With binary-encounter-Bethe (BEB) theory on G0W0 levels//ωB97X-D3(BJ), we obtain for gaseous SiO(OH) (name: hydroxooxosilicon) (remark: not checked against measurements) a total electron-impact ionization cross section at 12 eV of 0.118 Å², a total electron-impact ionization cross section at 15 eV of 0.765 Å², a total electron-impact ionization cross section at 20 eV of 2.13 Å², a total electron-impact ionization cross section at 30 eV of 4.12 Å², a total electron-impact ionization cross section at 50 eV of 5.93 Å² and a total electron-impact ionization cross section at 70 eV of 6.45 Å². With LAK on r2SCAN geometries, we obtain for a Ga atom (bonded to 3 O; to 4 O without the defect; 2.06 Å from the defect) at an O vacancy (charge 0; the missing O was bonded to 3 Ga and 1 Zn; nearest metals Ga at 1.6 Å, Ga at 1.7 Å, Ga at 2.1 Å, Zn at 2.4 Å and Ga at 3.1 Å) in amorphous Ga-Zn oxide (Ga:Zn = 1:2) (remark: such values missed their lab check; a learned potential made the glass) a quadrupole coupling C_Q of ⁷¹Ga of 43.2 MHz.